Relaxed structures from a DFT study of one Pb atom on free-standing monolayer 1H-MoSe2 with a vacancy of one Mo and three of its Se neighbours (cut from the upper face)

They can include metastable forms and reference structures, such as a clean host or a free molecule. Learned potentials proposed many of the starting structures, and made any amorphous part.

A slab (Mo26PbSe51), relaxed in r2SCAN+rVV10:
78
Lattice="14.8664 8.5831 0 -14.8664 8.5831 0 0 0 17" pbc="T T F"
Se -0.006 13.338 5.938
Se 3.277 1.943 6.045
Se -9.876 7.657 6.012
Se 9.872 7.656 6.029
Se -3.318 13.316 5.976
Se 3.308 13.332 5.982
Se -3.255 1.936 6.129
Se -4.941 4.748 6.123
Se 1.624 4.718 6.115
Se -8.246 4.765 6.073
Se 4.939 4.768 6.098
Se 8.24 4.761 6.057
Se -6.584 7.615 6.084
Se -3.287 7.593 6.115
Se 0.008 7.592 6.13
Se 3.291 7.612 6.107
Se 6.589 7.632 6.087
Se -8.26 10.487 6.073
Se -4.951 10.465 6.064
Se -1.637 10.467 6.081
Se 1.64 10.481 6.079
Se 4.953 10.478 6.075
Se 8.272 10.499 6.109
Se -1.619 4.692 6.174
Se -13.392 7.841 6.407
Se 13.369 7.814 6.384
Mo 1.652 14.309 7.548
Mo -11.49 8.592 7.641
Mo -1.674 14.298 7.55
Mo -9.939 5.745 7.682
Mo 6.605 5.722 7.737
Mo 11.501 8.538 7.666
Mo -8.245 8.571 7.729
Mo -4.948 8.579 7.749
Mo 8.245 8.572 7.749
Mo -9.905 11.431 7.74
Mo -6.597 11.435 7.716
Mo -3.302 11.448 7.707
Mo 6.589 11.444 7.737
Mo -0.002 11.495 7.707
Mo 3.299 11.463 7.712
Mo -4.94 14.308 7.68
Mo 1.729 2.843 7.786
Mo -6.609 5.721 7.755
Mo -3.311 5.702 7.792
Mo 0.027 5.68 7.799
Mo 3.291 5.709 7.773
Mo -1.643 8.578 7.764
Mo 1.655 8.592 7.761
Mo 4.945 8.584 7.753
Mo 9.907 11.442 7.791
Mo -1.719 2.842 7.874
Se 0.05 1.353 8.916
Se -3.246 13.414 9.311
Se 3.233 13.437 9.31
Se -0.005 13.577 9.287
Se -4.986 4.768 9.442
Se 4.97 4.753 9.401
Se -9.945 7.615 9.361
Se -6.612 7.634 9.405
Se -3.308 7.646 9.423
Se 0.018 7.641 9.423
Se 3.303 7.633 9.42
Se 6.6 7.621 9.407
Se 9.927 7.571 9.376
Se -11.535 10.4 9.414
Se -8.24 10.484 9.383
Se -4.94 10.51 9.384
Se -1.639 10.537 9.377
Se 1.639 10.547 9.379
Se 4.925 10.513 9.394
Se 8.217 10.483 9.409
Se -6.576 13.349 9.359
Se 6.554 13.369 9.371
Se 1.672 4.703 9.465
Se -1.635 4.83 9.501
Se 11.488 10.322 9.5
Pb -1.09 2.515 11.062

A slab (Mo26PbSe51), relaxed in r2SCAN+rVV10:
78
Lattice="14.8664 8.5831 0 -14.8664 8.5831 0 0 0 17" pbc="T T F"
Se 3.345 13.323 6.548
Se 0.04 13.352 6.533
Se 3.29 1.925 6.611
Se -3.218 1.959 6.584
Se -8.23 4.77 6.611
Se -4.922 4.779 6.618
Se -1.595 4.755 6.626
Se 4.967 4.756 6.645
Se -6.576 7.635 6.624
Se -3.265 7.634 6.636
Se 3.314 7.606 6.645
Se 6.612 7.622 6.631
Se 9.875 7.614 6.569
Se -9.889 7.667 6.593
Se -8.244 10.485 6.64
Se -4.931 10.477 6.626
Se -1.609 10.484 6.631
Se 1.676 10.474 6.635
Se 4.982 10.466 6.619
Se 8.287 10.488 6.61
Se -6.61 13.337 6.619
Se -3.328 13.315 6.553
Se 1.649 4.698 6.662
Se 0.033 7.596 6.664
Se 13.231 7.683 6.664
Se -13.476 7.841 7.147
Mo -1.654 14.287 8.13
Mo -9.91 5.74 8.245
Mo -11.484 8.608 8.25
Mo 11.528 8.585 8.167
Mo -4.938 14.3 8.249
Mo 1.74 14.29 8.153
Mo 1.705 2.799 8.329
Mo -4.919 2.858 8.255
Mo -1.641 2.893 8.312
Mo -6.579 5.727 8.273
Mo -3.266 5.721 8.282
Mo 0.024 5.67 8.318
Mo 3.315 5.7 8.303
Mo 6.624 5.716 8.291
Mo -8.231 8.571 8.292
Mo -4.927 8.579 8.291
Mo -1.618 8.582 8.302
Mo 1.679 8.575 8.306
Mo 4.97 8.572 8.295
Mo 8.276 8.581 8.273
Mo -9.896 11.431 8.301
Mo -6.583 11.437 8.284
Mo -3.275 11.446 8.269
Mo 3.341 11.446 8.271
Mo 6.631 11.438 8.267
Mo 0.038 11.487 8.263
Se -0.034 1.382 9.272
Se -8.255 4.776 9.907
Se -4.932 4.755 9.924
Se -9.913 7.606 9.937
Se -6.58 7.62 9.947
Se 6.636 7.629 9.945
Se 9.963 7.612 9.911
Se 11.607 10.429 9.922
Se -8.229 10.482 9.948
Se -4.919 10.496 9.939
Se -1.606 10.524 9.929
Se 1.675 10.522 9.933
Se 4.981 10.496 9.937
Se 8.291 10.498 9.921
Se -6.573 13.35 9.93
Se -3.252 13.395 9.892
Se 3.311 13.395 9.9
Se 0.057 13.535 9.868
Se -1.647 4.731 9.973
Se 1.686 4.681 9.967
Se 4.98 4.757 9.954
Se -3.275 7.627 9.952
Se 0.028 7.611 9.961
Se 3.325 7.616 9.963
Se -11.544 10.416 9.981
Pb 13.176 7.618 10.467

A slab (Mo26PbSe51), relaxed in r2SCAN+rVV10:
78
Lattice="14.8664 8.5831 0 -14.8664 8.5831 0 0 0 17" pbc="T T F"
Pb -0.002 1.896 6.513
Se -0.001 13.322 7.009
Se -3.29 1.927 7.122
Se 3.298 1.925 7.119
Se 8.25 4.762 7.148
Se 9.853 7.647 7.093
Se -9.864 7.652 7.101
Se -4.953 10.474 7.148
Se 4.951 10.475 7.149
Se -3.314 13.321 7.062
Se 3.309 13.327 7.065
Se -1.63 4.736 7.166
Se 1.63 4.733 7.167
Se -8.254 4.765 7.151
Se -4.955 4.761 7.168
Se 4.953 4.761 7.169
Se -6.585 7.626 7.163
Se -3.291 7.619 7.171
Se 0 7.612 7.18
Se 3.29 7.618 7.172
Se 6.582 7.626 7.163
Se -8.255 10.488 7.168
Se -1.641 10.475 7.153
Se 1.642 10.476 7.154
Se 8.256 10.49 7.166
Se 13.349 7.828 7.467
Se -13.38 7.85 7.525
Mo -1.65 14.29 8.623
Mo 1.643 14.291 8.628
Mo -11.458 8.594 8.744
Mo 11.453 8.577 8.73
Mo -1.676 2.832 8.845
Mo 1.691 2.822 8.839
Mo -9.942 5.744 8.768
Mo -6.605 5.721 8.818
Mo -3.3 5.707 8.823
Mo -0.001 5.693 8.831
Mo 3.298 5.707 8.825
Mo 6.604 5.72 8.818
Mo 9.937 5.74 8.764
Mo -8.242 8.569 8.821
Mo -4.942 8.582 8.824
Mo -1.645 8.582 8.828
Mo 1.644 8.582 8.828
Mo 4.94 8.582 8.825
Mo 8.241 8.569 8.818
Mo -9.911 11.435 8.826
Mo -6.592 11.438 8.808
Mo 6.591 11.438 8.808
Mo 9.913 11.436 8.823
Mo -3.301 11.454 8.789
Mo -0.001 11.492 8.78
Mo 3.3 11.456 8.79
Se -0.005 1.551 10.099
Se -6.57 13.36 10.445
Se -3.233 13.424 10.387
Se 3.228 13.424 10.39
Se 6.569 13.361 10.445
Se -0.005 13.564 10.371
Se -1.652 4.727 10.487
Se 1.651 4.72 10.486
Se -4.957 4.756 10.479
Se 4.957 4.758 10.48
Se -9.926 7.603 10.465
Se -6.595 7.624 10.483
Se -3.295 7.621 10.484
Se 0 7.618 10.486
Se 3.293 7.621 10.485
Se 6.596 7.625 10.482
Se 9.926 7.6 10.46
Se -11.558 10.4 10.486
Se 11.562 10.389 10.473
Se -8.243 10.488 10.471
Se -4.931 10.506 10.47
Se -1.637 10.531 10.452
Se 1.636 10.531 10.452
Se 4.931 10.507 10.47
Se 8.246 10.488 10.469

A slab (Mo26PbSe51), relaxed in r2SCAN+rVV10:
78
Lattice="14.8664 8.5831 0 -14.8664 8.5831 0 0 0 17" pbc="T T F"
Pb 0.047 15.576 5.846
Se -9.856 7.65 7.726
Se 9.858 7.644 7.715
Se -3.348 13.319 7.714
Se 3.357 13.321 7.688
Se -0.011 13.379 7.704
Se -3.26 1.956 7.767
Se 3.26 1.958 7.775
Se -1.625 4.727 7.832
Se 1.607 4.734 7.821
Se -8.23 4.769 7.792
Se -4.938 4.783 7.808
Se 4.933 4.776 7.801
Se 8.229 4.761 7.788
Se -6.581 7.635 7.808
Se -3.289 7.625 7.828
Se 3.28 7.622 7.816
Se 6.577 7.629 7.793
Se -8.266 10.495 7.802
Se -4.953 10.479 7.808
Se -1.651 10.478 7.821
Se 1.645 10.477 7.809
Se 4.957 10.474 7.792
Se 8.268 10.496 7.794
Se -0.009 7.6 7.851
Se -13.344 7.792 8.071
Se 13.373 7.78 8.074
Mo -1.767 14.301 9.325
Mo 1.761 14.256 9.322
Mo -4.941 2.868 9.447
Mo -9.921 5.74 9.407
Mo 9.911 5.74 9.404
Mo -11.454 8.58 9.361
Mo 8.248 8.571 9.437
Mo 11.456 8.587 9.353
Mo 6.607 11.44 9.444
Mo 0.001 11.481 9.435
Mo 3.311 11.461 9.436
Mo -1.651 2.841 9.502
Mo 1.653 2.849 9.492
Mo 4.942 2.869 9.452
Mo -6.592 5.728 9.461
Mo -3.293 5.718 9.48
Mo -0.007 5.676 9.503
Mo 3.285 5.715 9.469
Mo 6.588 5.726 9.452
Mo -8.254 8.573 9.454
Mo -4.945 8.585 9.479
Mo -1.655 8.587 9.491
Mo 1.646 8.586 9.481
Mo 4.942 8.58 9.463
Mo -6.609 11.442 9.453
Mo -3.31 11.47 9.457
Se 0.001 1.373 10.45
Se -0.029 13.57 10.998
Se 1.665 4.699 11.149
Se -8.276 4.777 11.085
Se -4.955 4.755 11.123
Se 4.948 4.763 11.117
Se 8.268 4.784 11.086
Se -9.935 7.608 11.096
Se -6.609 7.631 11.125
Se -3.301 7.629 11.147
Se -0.001 7.619 11.145
Se 3.297 7.627 11.133
Se 6.607 7.632 11.112
Se 9.934 7.614 11.085
Se -11.574 10.399 11.106
Se 11.579 10.393 11.096
Se -8.268 10.494 11.107
Se -4.95 10.51 11.122
Se -1.634 10.542 11.114
Se 1.641 10.538 11.104
Se 4.948 10.503 11.106
Se 8.264 10.488 11.096
Se -3.306 13.426 11.088
Se 3.294 13.406 11.088
Se -1.669 4.698 11.154

A slab (Mo26PbSe51), relaxed in r2SCAN+rVV10:
78
Lattice="14.8664 8.5831 0 -14.8664 8.5831 0 0 0 17" pbc="T T F"
Se -0.006 1.924 6.74
Se -13.199 7.631 6.74
Se -1.662 16.203 6.741
Se -3.319 1.917 6.823
Se 3.317 1.919 6.823
Se -1.675 4.808 6.84
Se 1.671 4.803 6.84
Se -9.868 7.633 6.84
Se 9.873 7.634 6.84
Se -3.325 13.316 6.84
Se 0.001 13.338 6.824
Se 3.32 13.322 6.841
Se -8.237 4.758 6.932
Se -4.953 4.763 6.939
Se 4.952 4.763 6.938
Se 8.236 4.758 6.932
Se 0 7.659 6.932
Se -8.268 10.495 6.939
Se -1.647 10.5 6.939
Se 1.646 10.5 6.938
Se 8.267 10.495 6.938
Se -6.598 7.631 6.955
Se -3.308 7.641 6.955
Se 3.307 7.64 6.954
Se 6.598 7.632 6.954
Se -4.961 10.485 6.955
Se 4.96 10.487 6.954
Mo -1.588 2.872 8.389
Mo 1.588 2.867 8.394
Mo -11.587 8.527 8.39
Mo 11.591 8.529 8.394
Mo -1.692 14.359 8.39
Mo 1.686 14.363 8.395
Mo -9.94 5.742 8.533
Mo -0.001 5.691 8.532
Mo 9.94 5.741 8.533
Mo -4.916 2.841 8.569
Mo 4.916 2.841 8.57
Mo -6.6 5.719 8.603
Mo -3.283 5.703 8.585
Mo 3.282 5.702 8.583
Mo 6.599 5.719 8.602
Mo -8.288 8.579 8.585
Mo -4.956 8.586 8.619
Mo -1.651 8.596 8.603
Mo 1.65 8.596 8.603
Mo 4.955 8.586 8.617
Mo 8.289 8.579 8.583
Mo -6.617 11.443 8.603
Mo 6.616 11.443 8.602
Mo -3.296 11.476 8.585
Mo 0 11.493 8.57
Mo 3.294 11.477 8.584
Pb 0.002 0.001 9.205
Se -3.104 1.798 10.117
Se 3.107 1.793 10.118
Se -0.004 13.583 10.118
Se -4.925 4.736 10.245
Se -1.593 4.658 10.179
Se 1.592 4.657 10.179
Se 4.924 4.737 10.245
Se -8.293 4.79 10.23
Se 8.292 4.791 10.23
Se -10.038 7.638 10.18
Se 0 7.593 10.23
Se 10.039 7.639 10.179
Se -8.305 10.485 10.246
Se -1.637 10.537 10.246
Se 1.637 10.538 10.245
Se 8.305 10.484 10.245
Se -3.236 13.462 10.18
Se 3.234 13.463 10.179
Se -6.634 7.631 10.26
Se -3.29 7.609 10.26
Se 3.289 7.609 10.258
Se 6.634 7.632 10.258
Se -4.943 10.517 10.26
Se 4.942 10.517 10.258

A slab (Mo26PbSe51), relaxed in r2SCAN+rVV10:
78
Lattice="14.8664 8.5831 0 -14.8664 8.5831 0 0 0 17" pbc="T T F"
Se -0.001 2.076 6.701
Se -1.701 4.9 6.804
Se 1.7 4.901 6.803
Se -11.562 10.489 6.817
Se 11.56 10.488 6.819
Se -4.967 4.761 6.95
Se 4.966 4.762 6.949
Se -9.855 7.611 6.871
Se 9.854 7.611 6.872
Se -0.001 7.704 6.933
Se -3.302 13.33 6.906
Se -0.001 13.298 6.904
Se 3.3 13.33 6.905
Se -6.605 7.631 6.982
Se 6.604 7.631 6.983
Se -3.329 7.667 6.966
Se 3.328 7.668 6.966
Se -8.27 10.488 6.963
Se -4.97 10.493 6.986
Se -1.661 10.504 6.975
Se 1.66 10.504 6.975
Se 4.969 10.493 6.986
Se 8.269 10.487 6.964
Se -6.617 13.34 6.975
Se 6.617 13.34 6.974
Se -1.568 16.248 6.974
Se 1.567 16.248 6.972
Mo -1.578 2.978 8.326
Mo 1.576 2.979 8.325
Mo -11.553 8.501 8.417
Mo 11.552 8.5 8.419
Mo -0.001 5.734 8.512
Mo -1.652 14.276 8.526
Mo 1.65 14.276 8.526
Mo -4.904 2.838 8.576
Mo 4.903 2.838 8.574
Mo -6.6 5.718 8.629
Mo -3.297 5.726 8.586
Mo 3.296 5.727 8.586
Mo 6.599 5.718 8.629
Mo -8.293 8.574 8.618
Mo -4.967 8.591 8.645
Mo -1.662 8.596 8.62
Mo 1.66 8.596 8.62
Mo 4.966 8.592 8.646
Mo 8.291 8.574 8.619
Mo -6.627 11.437 8.636
Mo -0.001 11.448 8.625
Mo 6.626 11.437 8.637
Mo -3.312 11.465 8.63
Mo 3.311 11.465 8.63
Mo -4.921 14.32 8.589
Mo 4.92 14.32 8.588
Pb 0.001 16.752 9.441
Se -3.039 1.819 10.083
Se 3.036 1.819 10.081
Se -1.588 4.698 10.163
Se 1.588 4.699 10.162
Se -10.028 7.641 10.228
Se -0.001 7.597 10.238
Se 10.027 7.64 10.23
Se -4.915 4.729 10.255
Se 4.914 4.729 10.254
Se -8.281 4.785 10.267
Se 8.279 4.784 10.267
Se -6.635 7.628 10.288
Se -3.299 7.609 10.279
Se 3.297 7.609 10.279
Se 6.633 7.628 10.289
Se -8.332 10.487 10.268
Se -4.965 10.507 10.299
Se -1.656 10.501 10.286
Se 1.655 10.502 10.286
Se 4.963 10.507 10.299
Se 8.33 10.487 10.269
Se -3.262 13.421 10.261
Se -0.001 13.437 10.252
Se 3.261 13.422 10.26

A slab (Mo26PbSe51), relaxed in r2SCAN+rVV10:
78
Lattice="14.8664 8.5831 0 -14.8664 8.5831 0 0 0 17" pbc="T T F"
Se -3.346 13.346 6.547
Se -0.04 13.375 6.532
Se -3.292 1.947 6.609
Se 3.217 1.982 6.583
Se -8.258 4.777 6.618
Se -4.969 4.779 6.644
Se 1.593 4.777 6.625
Se 4.92 4.801 6.618
Se 8.229 4.793 6.611
Se -9.877 7.638 6.569
Se -6.613 7.644 6.63
Se -3.315 7.629 6.644
Se 3.264 7.657 6.635
Se 6.575 7.657 6.623
Se 9.886 7.69 6.592
Se -8.288 10.51 6.61
Se -4.983 10.489 6.618
Se -1.677 10.497 6.634
Se 1.607 10.506 6.631
Se 4.93 10.5 6.626
Se 8.242 10.509 6.639
Se 3.326 13.339 6.553
Se -1.651 4.72 6.661
Se -0.034 7.619 6.663
Se -13.233 7.707 6.665
Se 13.474 7.863 7.144
Mo 1.652 14.311 8.131
Mo -9.93 5.74 8.248
Mo 9.909 5.763 8.244
Mo -11.53 8.608 8.168
Mo 11.482 8.631 8.248
Mo -1.741 14.313 8.152
Mo -1.708 2.82 8.327
Mo -4.972 2.871 8.3
Mo 1.64 2.915 8.312
Mo 4.918 2.88 8.255
Mo -6.626 5.739 8.291
Mo -3.316 5.723 8.302
Mo -0.026 5.693 8.317
Mo 3.265 5.744 8.281
Mo 6.577 5.749 8.273
Mo -8.277 8.604 8.273
Mo -4.972 8.595 8.294
Mo -1.68 8.598 8.305
Mo 1.617 8.605 8.301
Mo 4.925 8.602 8.29
Mo 8.229 8.594 8.291
Mo -6.632 11.461 8.266
Mo -3.342 11.469 8.27
Mo -0.039 11.51 8.262
Mo 3.273 11.469 8.269
Mo 6.582 11.461 8.284
Se 0.032 1.404 9.271
Se -8.295 4.79 9.93
Se 4.931 4.777 9.923
Se 8.254 4.799 9.906
Se -9.964 7.635 9.911
Se 6.578 7.643 9.946
Se 9.912 7.63 9.936
Se -6.637 7.652 9.945
Se -11.609 10.452 9.923
Se -8.292 10.521 9.92
Se -4.982 10.519 9.936
Se -1.677 10.545 9.932
Se 1.604 10.547 9.929
Se 4.917 10.519 9.939
Se 8.227 10.505 9.947
Se -3.311 13.419 9.899
Se 3.251 13.418 9.892
Se -0.058 13.559 9.869
Se -1.687 4.702 9.965
Se -4.981 4.78 9.953
Se 1.646 4.753 9.972
Se -3.326 7.639 9.962
Se -0.03 7.633 9.96
Se 3.274 7.65 9.951
Se 11.542 10.438 9.979
Pb -13.179 7.643 10.468
